Calculated properties

| Formula | Theory | Remark | Result |
|---|---|---|---|
| isolated Co adatom on Ru(0001) with 25% Pd in the top layer | transition-state theory on RPBE with r2SCAN+rVV10's prefactor | not checked against measurements; the added element's arrangement is assumed | jump rate per path along the easiest diffusion direction at 25 °C 2.1 s⁻¹; jump rate per path along the easiest diffusion direction at 100 °C 580 s⁻¹; jump rate per path along the easiest diffusion direction at 250 °C 350000 s⁻¹; jump rate per path along the easiest diffusion direction at 400 °C 1.2e+07 s⁻¹ |
| a single Pb adatom on Pt(111) | transition-state theory on r2SCAN+rVV10 | this method missed its lab check on barriers; the program warned about an electronic state; only a scale, as the barrier is under 3 kT | jump rate per path along the easiest diffusion direction at 400 °C 1e+11 s⁻¹ |